DFT results

Q: What does DFT-HSE06 give for Ca1 La2 Li3 [P4/mmm, No. 123]?
A: The lowest optical phonon at the zone centre (negative if imaginary) is 42.40 cm⁻¹.

Q: What does DFT-PBEsol give for L12 TaRh3 [Pm-3m, No. 221] (uniaxial strain ε = -3.6% along [110])?
A: The lowest optical phonon at the zone centre (negative if imaginary) is 127.6 cm⁻¹.

Q: What does DFT-HSE06 give for MoRuNiAl [F-43m] (remark: doubtful)?
A: The lowest optical phonon at the zone centre (negative if imaginary) is 142.8 cm⁻¹.

Q: What does HSE03 give for Ca1 In1 Mg1 Zn2 [I-4m2, No. 119]?
A: The lowest optical phonon at the zone centre (negative if imaginary) is 89.77 cm⁻¹.

Q: What does PET-OMat-S (machine-learned potential) give for Cd1 O1 [P63mc, No. 186]?
A: The lowest optical phonon at the zone centre (negative if imaginary) is 17.92 cm⁻¹.

Task: estimate the DFT-PBEsol result for C3 N1 Ti3 V1 [R3m, No. 160].
Answer: lowest optical phonon at the zone centre (negative if imaginary) 164.8 cm⁻¹, resistivity from phonons at 300 K (in the basal plane) 28.36 μΩ cm, resistivity from phonons at 300 K (along c) 28.00 μΩ cm, electron-phonon coupling constant λ 0.491 and electrons' mean free path at 300 K 4.845 nm

Q: What does SevenNet-l3i5 (machine-learned potential) give for arsenopyrite-type IrN2 (uniaxial strain ε = -2.4% along [010])?
A: The lowest optical phonon at the zone centre (negative if imaginary) is 114.6 cm⁻¹.

Q: What does PET-OMAD-S (machine-learned potential) give for La1 Na1 S4 Sr2 [P2/m, No. 10]?
A: The lowest optical phonon at the zone centre (negative if imaginary) is 68.36 cm⁻¹.

Q: What does DFT-PBEsol give for Al1 As4 B3 [R3m, No. 160] (pressure: 16 GPa)?
A: The lowest optical phonon at the zone centre (negative if imaginary) is 46.21 cm⁻¹.

Task: estimate the DFT (LDA) result for antimonselite (Sb2Se3) (uniaxial strain ε = +2% along [001]).
Answer: lowest optical phonon at the zone centre (negative if imaginary) 16.78 cm⁻¹

Task: estimate the DFT-PBEsol result for VRu2Si [Fm-3m] (remark: not the ground state).
Answer: lowest optical phonon at the zone centre (negative if imaginary) 238.5 cm⁻¹

Task: estimate the DFT-PBEsol result for Mo1 Ru9 W2 [P-3m1, No. 164].
Answer: lowest optical phonon at the zone centre (negative if imaginary) 99.62 cm⁻¹

Task: estimate the MACE-MPA-0 (machine-learned potential) result for Cu1 In3 P2 Se2 [P-4m2, No. 115].
Answer: lowest optical phonon at the zone centre (negative if imaginary) 48.08 cm⁻¹

Task: estimate the HISS+SOC result for KCuC2 [P4/mmm].
Answer: lowest optical phonon at the zone centre (negative if imaginary) 67.54 cm⁻¹

Task: estimate the DFT-HSE06 result for ZrPd [P4/nmm].
Answer: lowest optical phonon at the zone centre (negative if imaginary) 109.1 cm⁻¹

Task: estimate the DFT-PBEsol result for spinel CdIn2O4 [Fd-3m, No. 227] (biaxially strained by -1% in the (110) plane).
Answer: lowest optical phonon at the zone centre (negative if imaginary) 79.00 cm⁻¹

Task: estimate the DFT-HSE06 result for Ga3 N1 P1 Sb1 [P3m1, No. 156] (pressure: 4 GPa).
Answer: lowest optical phonon at the zone centre (negative if imaginary) 45.28 cm⁻¹

Q: What does DFT-r2SCAN give for Al1 As1 Ga1 Sb1 [Pmm2, No. 25]?
A: The lowest optical phonon at the zone centre (negative if imaginary) is 74.56 cm⁻¹, the mean lattice thermal conductivity at 300 K is 36.39 W/(m K) and the mean lattice thermal conductivity at 300 K with a single isotope of each element is 37.06 W/(m K).

Q: What does PET-OMat-S (machine-learned potential) give for Cu1 In1 La2 Si2 [P-6m2, No. 187]?
A: The lowest optical phonon at the zone centre (negative if imaginary) is -64.02 cm⁻¹.

Q: What does DFT-PBEsol give for Al2 In3 N5 [Imm2, No. 44]?
A: The lowest optical phonon at the zone centre (negative if imaginary) is 85.63 cm⁻¹, the mean lattice thermal conductivity at 300 K is 55.12 W/(m K) and the mean lattice thermal conductivity at 300 K with a single isotope of each element is 55.55 W/(m K).

Task: estimate the DFT-PBEsol result for half-Heusler NaZnSb [F-43m, No. 216].
Answer: lowest optical phonon at the zone centre (negative if imaginary) 152.9 cm⁻¹

Task: estimate the vdW-DF3-opt2 result for Cu2 Ni1 Si1 [I4/mmm, No. 139].
Answer: lowest optical phonon at the zone centre (negative if imaginary) 137.8 cm⁻¹

Q: What does SevenNet-l3i5 (machine-learned potential) give for Cu1 Mg1 Nb1 Ni1 [F-43m, No. 216]?
A: The lowest optical phonon at the zone centre (negative if imaginary) is 81.61 cm⁻¹.

Q: What does DFT-r2SCAN give for Tl3VO4 [Imm2] (+1.5% uniaxial strain along [100])?
A: The lowest optical phonon at the zone centre (negative if imaginary) is 22.36 cm⁻¹, the mean electronic relative permittivity is 5.188 and the long-wavelength refractive index (mean over directions) is 2.278.